Simulation summary

At the DFT-HSE06 level, Ba2SnS4 (Ama2) shows a max. Γ phonon freq. (computed cell) of 354.5 cm^-1.